Calculated properties

Ti2MoPd (P4/mmm), Hf substituting for Mo, 1 in 8 by HISS -> density of states within about 0.4 eV of the Fermi energy 0.452 states/eV per atom
mitrofanovite Pt$_3$Te$_4$ (R$\bar{3}$m, #166) by r2SCAN+SOC -> density of states within about 0.4 eV of the Fermi energy 0.331 states/eV per atom